DFT (r2SCAN) run on InGaZnO4 (amorphous), Zn atom (bonded to 4 O; to 5 O without the defect; 2.19 Å from the defect) at an O vacancy holding one H (charge -1; as H on metal; the missing O was bonded to 2 In and 2 Zn; nearest metals Zn at 1.6 Å, Zn at 2.2 Å, In at 2.3 Å, In at 2.6 Å and Zn at 3.1 Å) (remark: not checked against measurements; a learned potential made the glass; it may ionize in a larger cell; metals trap two of the electrons, and in HSE06 such forms are almost never as stable as charge +1; includes a lasting rearrangement of the glass; without the cell's charged background, about 0.2 eV higher per unit of positive charge; with the core hole its sign may differ) finished: initial-state Zn 1s core-level shift (CLS) from the mean Zn binding energy in the defect-free film = 0.37 eV, initial-state Zn 1s core-level binding energy shift relative to the same atom in the defect-free structure = 0.49 eV